DFT results

Formula  Space group  Method  Electronic contribution to the dielectric constant from r2SCAN  experiment
K4Pr2S4Se3  No. 3  r²SCAN  5.06  -
Ga3WMo3Se11  P321  r²SCAN  9.92  -
LiMo2NaO12V2  No. 146  r²SCAN  5.40  -
BaGa2SiS6  P1  r²SCAN  5.04  -
As3Li5MgZn  No. 156  r²SCAN  8.23  -
BeCN2  I-42d  r²SCAN  3.54  -
InSi2P  Pmn21  r²SCAN  11.05  -
cubic KO3Ta  -  r²SCAN  4.91  electronic permittivity = 4.592
BiCsSn  No. 186  r²SCAN  14.05  -
AlF3  No. 63  r²SCAN  1.80  -
Be4Se3Te  No. 121  r²SCAN  5.97  -
Mg2O8Ti3  No. 31  r²SCAN  4.50  -
C10H17  No. 2  r²SCAN  2.76  -
CdGa2SiP4  I-4  r²SCAN  9.69  -
GeMg2N4Sn  No. 31  r²SCAN  5.12  -
S3TeW2  No. 6  r²SCAN  11.67  -